Simulation summary

* α-cristobalite SiO2(101) with a surface NH2 density of 4.9 nm⁻², reaction N-H* + SiCl4 → N-SiCl3* + HCl (first ligand exchange), A_cell = 1.63 nm²: transition-state theory on HSE06-D3(BJ)//r2SCAN+rVV10 with a CCSD(T) cluster correction (remark: r2SCAN+rVV10 missed its lab check on barriers; the surface is metastable, as it has a lower form) log10 of the rate of crossing the barrier in s⁻¹ (from the gas at 1 Torr, per free site, 100 °C) 1.6, log10 of the rate of crossing the barrier in s⁻¹ (from the gas at 1 Torr, per free site, 200 °C) 1.4, log10 of the rate of crossing the barrier in s⁻¹ (from the gas at 1 Torr, per free site, 300 °C) 1.3, log10 of the rate of crossing the barrier in s⁻¹ (from the gas at 1 Torr, per free site, 400 °C) 1.2, log10 of the rate constant of crossing the barrier in s⁻¹ (from the adsorbed state, 100 °C) 9.4, log10 of the rate constant of crossing the barrier in s⁻¹ (from the adsorbed state, 200 °C) 10.1
* clean Si(001)-2×1, strained by +3.0% in its plane, reaction SiH2Cl2(g) → SiHCl2* + H* (dissociative adsorption) at the two atoms of one dimer (bare Si and bare Si), 2.51 nm² cell: transition-state theory on rev-vdW-DF2//r2SCAN+rVV10 (remark: r2SCAN+rVV10 missed its lab check on barriers) log10 of the rate of crossing the barrier in s⁻¹ (from the gas at 1 Torr, per free site, 400 °C) 2.3, log10 of the rate of crossing the barrier in s⁻¹ (from the gas at 1 Torr, per free site, 600 °C) 2.1, log10 of the rate of crossing the barrier in s⁻¹ (from the gas at 1 Torr, per free site, 800 °C) 2.0, log10 of the rate of crossing the barrier in s⁻¹ (from the gas at 1 Torr, per free site, 1000 °C) 2.0, log10 of the rate constant of crossing the barrier in s⁻¹ (from the adsorbed state, 400 °C) 10.0, log10 of the rate constant of crossing the barrier in s⁻¹ (from the adsorbed state, 600 °C) 10.3